Calculated properties

Task: estimate the HISS result for the (100) surface of KAuCl2 in C2/m (12.2 Å film).
Answer: electron affinity (EA) 2.07 eV

Task: estimate the HSE06 result for a (10-10) surface slab of Sc-Zr compound ScZr8 (~7 Å slab cut parallel to {11-20} of the hexagonal parent structure, with Ta occupying the outermost Zr sites).
Answer: D(E) averaged from about 0.2 eV below to about 0.2 eV above E_F 1.376 states/eV per atom

Q: What does PBEsol give for the (11-20) facet of Cu-Al compound Cu3Al4 in R-3m (4.2-Å-thick slab) (remark: doubtful)?
A: The D(E) averaged from about 0.2 eV below to about 0.2 eV above E_F is 0.546 states/eV per atom.

Task: estimate the OFR2 result for the (101) facet of Sc-Ru-Zn compound Sc4RuZn in P4/mmm (12.4-Å-thick slab) (remark: doubtful: it includes the strain energy of another functional's geometry).
Answer: specific surface energy 1.61 J m⁻²

Task: estimate the r2SCAN+rVV10 result for Ge substituting for Al (site 1 of 3) in TaRh4Al5 in P4/mmm (1 in 20).
Answer: D(E) averaged from about 0.4 eV below to about 0.4 eV above E_F 0.341 states/eV per atom

Q: What does PBEsol give for RhLaPF in P4/nmm?
A: The D(E) averaged from about 0.2 eV below to about 0.2 eV above E_F is 0.364 states/eV per atom, the polycrystalline shear modulus in the Voigt-Reuss-Hill approximation is 74.72 GPa, the Young's modulus (Voigt–Reuss–Hill average) is 189.4 GPa, the stiffness matrix element C11 is 229.1 GPa, the stiffness matrix element C12 is 110.2 GPa and the stiffness matrix element C13 is 90.08 GPa.

Q: What does HISS give for the Ir-Al compound Ir5Al6 in C2/m?
A: The D(E) averaged from about 0.4 eV below to about 0.4 eV above E_F is 0.184 states/eV per atom.

Q: What does PBEsol+DMFT give for the Ti-Co-Pd compound Ti4CoPd in P4/mmm?
A: The theoretical energy gap is 0.00 eV.

Task: estimate the r2SCAN result for thortveitite-type Sc2Si2O7.
Answer: theoretical largest spacing between adjacent energy levels near the Fermi level 5.042 eV and theoretical electronic gap between occupied and empty levels 5.042 eV

Q: What does MACE-MPA-0 (machine-learned potential) give for the (110) facet of SrCaSi (strontium calcium silicide) in F-43m (10.4-Å-thick slab)?
A: The specific surface energy is 0.61 J m⁻².

Task: estimate the PBEsol result for the point defect V_{O} (q = 0) (4-fold site) in In2TiO5 (indium titanium oxide) in Cmcm (cell size N_atoms = 32).
Answer: theoretical largest spacing between adjacent energy levels near the Fermi level 1.360 eV and theoretical electronic gap between occupied and empty levels 1.360 eV

Task: estimate the LDA result for the point defect V_{Pt} (q = 0) (5-fold site) in Zr2Pt3NiSi4 (zirconium platinum nickel silicide) in P-4m2 (cell size N_atoms = 40).
Answer: D(E) averaged from about 0.4 eV below to about 0.4 eV above E_F 0.473 states/eV per atom